crystal  case  theory  remark  ¹⁷O Fermi contact term [MHz]  ¹⁷O hyperfine principal value (smallest in magnitude) [MHz]  intermediate-magnitude ¹⁷O A-tensor principal component [MHz]  largest-magnitude principal value of the ¹⁷O hyperfine tensor [MHz]
a-InGaZnO4 cooled at a rate of 3 × 10¹² K/s  O atom (neighbours Ga at 1.89 Å (which has 3 O), In at 2.15 Å (6 O), Zn at 2.16 Å (5 O), In at 2.30 Å (6 O); 3.28 Å from the defect) at an O vacancy (charge +1; the missing O was bonded to 1 Ga and 2 Zn; nearest metals Ga at 1.8 Å, Zn at 2.1 Å, Zn at 2.1 Å, Zn at 3.2 Å and Zn at 3.5 Å)  HSE06 on r²SCAN geometries  not checked against measurements; a learned potential made the glass; this form is never the stable one in HSE06  -34.3  -24.6  -25.0  -53.2